Computed values

formula & symmetry & system & functional & remark & shortest distance from H to its first shell of neighbours [Å] & longest distance from H to its first shell of neighbours [Å] \\
\hline
H$_2$MnO$_2$ & No. 12 & - & rev-vdW-DF2 & - & 0.980 & 0.980 \\
Li$_2$HPS$_4$ & No. 1 & under uniaxial strain of -3% in the [100] direction, other dimensions fixed & HSE06 & doubtful: two programs disagree under PBEsol & 1.349 & 1.349 \\
C$_{30}$H$_{10}$F$_6$N$_2$O$_4$S$_2$ & No. 14 & - & r²SCAN+D3(BJ) & - & 1.079 & 1.083 \\
C10H8N6 & P21 & - & HSE06+D3 & - & 1.075 & 1.083 \\
C6H3F3 & C2/c & - & HSE06+D3 & - & 1.080 & 1.081 \\
C$_7$H$_3$F$_2$N & No. 11 & - & HSE06+D3 & - & 1.080 & 1.081 \\
C3H3IN2O3 & P21/m & - & r²SCAN+D3(BJ) & - & 1.083 & 1.090 \\
C$_8$H$_6$Te$_2$ & No. 14 & - & HSE06+D3 & - & 1.080 & 1.087 \\
C3HClTe3 & P21/c & - & r²SCAN+D3(BJ) & - & 1.084 & 1.084 \\
C4H9N7 & P21/m & - & r²SCAN+D3(BJ) & - & 1.018 & 1.081 \\
C$_{12}$H$_{12}$O$_4$ & No. 12 & - & r²SCAN+D3(BJ) & - & 1.084 & 1.088 \\
C$_{10}$H$_{10}$Br$_2$N$_2$Pd & No. 12 & - & r²SCAN+rVV10 & - & 1.083 & 1.085 \\
C$_4$H$_{12}$Ag$_2$N$_4$O$_8$Pt & No. 14 & - & HSE06+D3 & - & 1.012 & 1.020 \\
SrAlGeH & P3m1 & +1% biaxial strain in the (10-10) plane & r2SCAN & doubtful: the cell may not be fully relaxed & 1.731 & 1.731 \\
C2H6N4Se2 & P21/c & - & HSE06+D3 & - & 1.021 & 1.027 \\
C$_{14}$H$_{20}$CuF$_{12}$N$_2$O$_2$ & No. 13 & - & r²SCAN+D3(BJ) & - & 1.018 & 1.093 \\